bare monoclinic HfO2(-111), surface Hf atom (bonded to 6 O, and to S of the adsorbate; 1.4 Å below the adsorbate-free surface's top heavy atom) beside intact adsorbed thiophene, coverage 0.76 per nm² by HSE06 ΔSCF on r²SCAN+rVV10 geometries (remark: its lab check passed, but had no case like this; less sure for a transition metal in a compound) -> binding energy offset of the hafnium 4f7/2 photoemission peak from the substrate's own peak 0.11 eV